First-principles data

TM run on TaNbWRu3 [No. 99] finished: mean atomic volume = 15 Å³ per atom
r2SCAN+rVV10 run on InB3N2P2 [No. 25] finished: theoretical energy band gap = 0.0 eV
PBEsol run on Mn4FePtNi4 [No. 99] finished: mean atomic volume = 12 Å³ per atom
r2SCAN run on Pb4Fe3O8Cl [P4/mmm], at 3 GPa finished: unit cell dimension a = 3.893 Å, lattice constant c = 15.20 Å, mass per unit volume = 8.361 g cm⁻³, ⟨dNN⟩ = 2.167 Å; vs measured: Pb4Fe3O8Cl (hematophanite, P4/mmm) at ambient pressure: a = 3.91, c = 15.287 Å (X-ray diffraction), density 7.7 g/cm³
LDA run on CrB-type VB, [100] axis strained uniaxially by -0.75% finished: DOS near EF (about ±0.2 eV) = 0.312 states/eV per atom, avg. Fermi velocity vF = 4.028 10⁵ m/s
HSE06 run on In2BiSe [No. 166] finished: mean atomic volume = 28 Å³ per atom
HSE06 run on CsBrCl2 [No. 194], +1% equibiaxial strain in (0001) finished: CBM effective mass = 1.40 m_e
N12 run on RuFe2AlC [No. 123], parallel magnetic moments finished: net magnetization = 0.2 μB/atom
r2SCAN run on MoPdS4 [P21/c] finished: average distance from the S site to its 4 nearest neighbors = 2.422 Å
HSE06 run on Pd4CdAg2 [Immm] finished: DOS near EF (about ±0.2 eV) = 0.243 states/eV per atom
PET-OMat-S (machine-learned potential) run on Co5In2Ni [No. 160] finished: lowest zone-centre optic mode frequency (negative when imaginary) = 49.23 1/cm
HSE06+D3 run on GeNH6F [R3m] finished: CBM effective mass = 0.59 m_e